r2SCAN meta-GGA predicts that substitutional Cu on Al sites at the RuAl(110)/TaN(0001) interface (WC-type TaN, Ta-terminated) (1 solute per 1.51 nm², 6:10 surface unit cell match, twist angle 24.7°, TaN strain 1.6% and -0.5%) (remark: not checked against measurements; an idealized interface, with no sites tried inside the TaN; the host has moments that may be an artifact; its electronic state is unsure; may not be fully relaxed; the conductor would break within itself first) has an energy change on moving a substitutional solute atom from bulk RuAl to the TaN fracture surface of 0.81 eV.